Calculated properties

Mg adatom at a close-packed Ag(100) step by transition-state theory on r2SCAN+rVV10 (remark: this method missed its lab check on barriers) → ledge-diffusion hop rate per path along the step bottom at 25 °C 1.8e+08 s⁻¹, ledge-diffusion hop rate per path along the step bottom at 100 °C 1.4e+09 s⁻¹, ledge-diffusion hop rate per path along the step bottom at 250 °C 1.4e+10 s⁻¹, ledge-diffusion hop rate per path along the step bottom at 400 °C 4.8e+10 s⁻¹